Computed values

* rhombohedral ScBi2AlO6 (R3), Cd replacing Bi (Cd_Bi) (site 1 of 2), with 25% cadmium: PBEsol a-axis lattice constant 5.483 Å, average bond length at the dopant site (6 nearest neighbors) 2.383 Å, lattice volume change on a per-atom basis -2.637 %
* triclinic GeSiSO3 (P1): r2SCAN ΔE_mix vs. I-4 GeSiO4 and I-4 GeSiS4 39.23 meV atom⁻¹
* TaNbMo2Al12 (Pmmm), W substituting for Mo, 1 in 4: PET-OMAD-S (machine-learned potential) ΔE_sub 0.50 eV
* tetragonal HfZrSe4 (I-4m2): PBEsol volume 25.4 Å3/atom
* monoclinic antimony sulfide (Sb2S3) (C2/m), Br replacing S (Br_S) (3-fold site), 1-in-18 replacement: PBE+D3(BJ) a-axis lattice constant 14.41 Å, cell length b 3.802 Å, unit-cell parameter c 8.780 Å, average bond length at the dopant site (3 nearest neighbors) 2.996 Å, lattice volume change on a per-atom basis 0.492 %
* rhombohedral Pb4S2SeTe (R3m), neutral missing Pb atom (v_Pb) (next to 6 S), vs. pure elements, 32 atoms/cell: optB88-vdW (remark: doubtful: it includes the strain energy of another functional's geometry) energy of formation 2.79 eV
* In3PAsSb (P3m1), (11-20) surface, 6.6 Å film: PBE+D3 (remark: doubtful: it includes the strain energy of another functional's geometry) specific surface energy 0.62 J/m2
* monoclinic KMnS2 (C2/c), (001) surface, 12.2 Å thick: PBE nearest-neighbor distance averaged over all atoms 2.451 Å, slab thickness between the outermost nuclei 11.47 Å, shortest nearest-neighbor distance 2.116 Å
* Zr2TiSe6 (C2/m), sheet, 1 layer: LDA (remark: doubtful: the gap is so narrow that the bands may be crossed or inverted) theoretical E_g 0.08 eV
* monoclinic GaAl4As3Sb2 (Cm), Mg replacing Al (Mg_Al) (site 4 of 4), 1-in-12 replacement: LAK theoretical largest gap near E_F 1.136 eV, theoretical HOMO-LUMO gap 0.000 eV
* monoclinic PbCd5Se2S3Te (Cm): HSE06@PBE theoretical E_g 1.34 eV
* Al4As3P (P-43m): PBEsol Vickers hardness predicted by an empirical model 6.203 GPa, polycrystalline P-wave velocity 6.199 km/s, transverse acoustic velocity v_T in polycrystalline form 3.477 km/s, θ_D from elastic constants 409.8 K